DFT results

Q: What does LAK with a full core hole on r2SCAN geometries give for an O atom (neighbours Ga at 1.82 Å (which has 4 O), Zn at 1.90 Å (4 O), In at 2.21 Å (6 O), In at 2.63 Å (6 O)) in a-InGaZnO (In:Ga:Zn = 2:1:3) (quenched, defect-free, sample ID 3, 1 eV broadening applied, energy calibrant: measured ZnO peak) (remark: not checked against measurements; a learned potential made the glass)?
A: The σ_peak (O K-edge absorption, 1st of 3 peaks) is 1.09 Mb, the absolute height of the 2nd of 3 peaks in the oxygen K-edge absorption spectrum is 0.72 Mb and the absolute height of the 3rd of 3 oxygen K-edge absorption peaks is 0.39 Mb.

Task: estimate the r2SCAN with a full core hole result for an O atom (of a hydroxyl; neighbours Zn at 2.14 Å (which has 5 O), In at 2.18 Å (5 O), In at 2.36 Å (6 O), In at 2.50 Å (6 O); H at 0.978 Å; 0.98 Å from the defect) at interstitial H (charge +1; as a hydroxyl; nearest metals In at 2.3 Å, In at 2.5 Å, In at 2.6 Å, Zn at 2.7 Å and In at 2.8 Å) in a-InGaZnO (In:Ga:Zn = 3:2:1) (spectral broadening 1 eV, measured ZnO peak used as the energy calibration standard) (remark: not checked against measurements; a learned potential made the glass).
Answer: σ_peak (O K-edge absorption, 1st of 3 peaks) 1.35 Mb, absolute height of the 2nd of 3 peaks in the oxygen K-edge absorption spectrum 0.91 Mb and absolute height of the 3rd of 3 oxygen K-edge absorption peaks 0.36 Mb